Calculated properties

| crystal | space group | system | functional | mean atomic volume [Å3/atom] |
|---|---|---|---|---|
| cobalt nickel silicide (Co3NiSi8) | Pm-3m | at a pressure of 12 GPa | DFT-PBEsol | 12.0 |
| tantalum tungsten nitride (Ta2WN3) | P3 | - | DFT-r2SCAN | 11.3 |